Computed values

| crystal | space group | case | theory | remark | result |
|---|---|---|---|---|---|
| hydroxylated monoclinic HfO2(-111), with 2.3 terminal OH, 2.3 bridging OH and 2.3 H2O per nm² | - | reaction O-H* + BCl3 → O-BCl2* + HCl (first ligand exchange), 1.31 nm² cell | HSE06-D3(BJ)//r²SCAN+rVV10 | not checked against measurements | reaction energy (from the separated reactants to the separated products, at the best site found) -1.84 eV |
| amorphous gallium zinc oxide with an atomic Ga:Zn ratio of 5:1 | - | Ga atom (bonded to 5 O; to 6 O without the defect; 3.77 Å from the defect) at interstitial H (charge +1; as a hydroxyl; nearest metals Ga at 2.3 Å, Ga at 2.3 Å, Ga at 2.5 Å, Ga at 3.3 Å and Ga at 3.3 Å) | DFT-r2SCAN | such values missed their lab check; a learned potential made the glass | quadrupole coupling C_Q of ⁷¹Ga -14.5 MHz; field-gradient asymmetry η 0.20 |
| β-Ga2O3 | C2/m | Mg_Ga-Ge_Ga pair, ground-state configuration in each charge state | DFT-HSE06 | not checked against measurements | relaxation volume (charge +1, Fermi level at the valence band top) 3.4 Å³; relaxation volume (charge +1, Fermi level at the conduction band bottom) 10.9 Å³ |
| bixbyite In2O3 | Ia-3 | Zn on In's site next to a vacancy of In, on the In site with 6 O neighbours at a mean 2.18 Å and the In site with 6 O neighbours at a mean 2.19 Å, net spin 4 μB at charge +2 and 3 μB at charge +1 | DD-r²SCAN | the same atoms are lower as another defect; the spin is unsure; the host also self-traps holes; such barriers missed their lab check, and real ones can be far lower | classical capture barrier from the configuration-coordinate curves (hole capture at charge +1) 0.00 eV; Marcus capture barrier (hole capture at charge +1) 0.00 eV |